Simulation summary

When the fourth transition state in the aqueous cleavage of the Si-N bond of Si(NH2)3-NH2 (a cluster model of silicon nitride) by H3PO4 with H3O⁺ (3 further explicit waters, etchant at 1 mol/L, its parts already together, associative path; at this point: 2 H transfers) is calculated with ωB97M-V/SMD//B3LYP-D4, the Si-N Wiberg bond order (bond to the leaving group) is 0.62, the intrinsic atomic orbital charge on the central Si is 1.73 e and the intrinsic atomic orbital charge on the leaving N is -0.93 e.
We ran ωB97M-V/SMD//B3LYP-D4 on the third intermediate in the aqueous cleavage of the Si-N bond of SiF3-NHSiH3 (a cluster model of silicon nitride) by water (helped by H2SO4) (3 further explicit waters, etchant at 1 mol/L, its parts already together, associative path; at this point: adduct) and found that its Si-N Wiberg bond order (bond to the leaving group) is 0.47, its intrinsic atomic orbital charge on the central Si is 1.95 e and its intrinsic atomic orbital charge on the leaving N is -0.93 e.